Within DFT-r2SCAN, Bi2Sb2S3Te3 (Cm) (remark: doubtful: it includes the strain energy of another functional's geometry) is found to have a formation enthalpy of -0.21 eV per atom.

Within DFT (LDA), MoSi2-type Ti₂Pd(110) surface (film thickness 6.6 Å) is found to have a work function Φ of 3.88 eV.

Within PET-OMAD-S+D3(BJ) (machine-learned potential), an isolated sheet of HfSeTe (P2/m) (2 ML) is found to have an energy of cleavage of 0.78 J/m2.

Mg10ZnCdO12 (P-1) was studied in HSE06@PBE, where its computed VBM–CBM gap equals 4.68 eV.

WTiSi₂(010) surface (P-6m2) (film thickness 4.5 Å) was studied in DFT-r2SCAN, where its DOS within ~0.2 eV of E_F equals 0.910 states/eV per atom.

zinc-blende MgO(110) surface (film thickness 11.2 Å) was studied in HSE06@PBE, where its ionisation energy equals 6.86 eV. In experiments on MgO (Fm-3m), the ionisation energy is 6.7 eV (MIES).

A thin film exposing the (001) face of NaAsF₆ (thickness t ≈ 8 Å (ordered-cell indices), Cl substitution at the outermost F sites) was studied in DFT-PBEsol, where its average nearest-neighbor distance equals 1.887 angstrom, its vertical height h between the lowest and highest atoms equals 8.800 angstrom and its distance from a substituted site to the nearest host atom in the film equals 2.165 angstrom.

Within WC, MgZn3O4 (Pm) is found to have a cell volume per atom of 11.9 Å³/atom.

The (100) surface of Ti3MoSi2C6 (C2) (4.8 Å film) was studied in r²SCAN+D3(BJ)-ATM, where its surface energy σ equals 1.81 J/m2.

WP₂(100) surface (Cmc2₁) (film thickness 9.5 Å) was studied in DFT-PBE, where its DOS within ~0.2 eV of E_F equals 0.587 states/eV per atom.

NaLiGaH2 (I4mm) was studied in DFT-PBE, where its formation enthalpy equals -0.14 eV per atom.

Within DFT (LDA), wurtzite AlN(11-20) surface (P6₃mc) (film thickness 9.4 Å) is found to have an ionisation energy of 6.13 eV. Experiment gives AlN (P63mc) an ionisation energy of 9.5 eV (air-exposed epitaxial film, unchanged after sputter and anneal, synchrotron ARUPS).

Within PBE+D3, In₃GaS₄ (Pm) is found to have an average electron effective mass of 0.16 m_0.

A (100) film of CsCNS (about 8 Å thick, with Te for the outermost S) was studied in PBE+D3(BJ), where its EA equals 1.49 eV.

Within DFT-r2SCAN, WNb(010) surface (Cmmm) (film thickness 4.6 Å) (remark: doubtful: it includes the strain energy of another functional's geometry) is found to have a surface energy σ of 2.80 J/m2.

In₅AlP₆ (Pmm2) was studied in PET-OMat-S (machine-learned potential), where its formation enthalpy equals -0.29 eV per atom.